MoCoGe, (001)-oriented film, ca. 14 Å thick, in the ordered crystal's own setting, outermost Mo sites occupied by Hf by r2SCAN -> spin polarization ratio near the Fermi energy 6.50 %, largest single-site spin moment (m_max) 1.262 Bohr magnetons
Sr2PbGe2 (Cmmm), neutral O interstitial, 30-atom cell by PBEsol -> mean density of states in a window of roughly ±0.4 eV centred on EF 0.392 states/eV per atom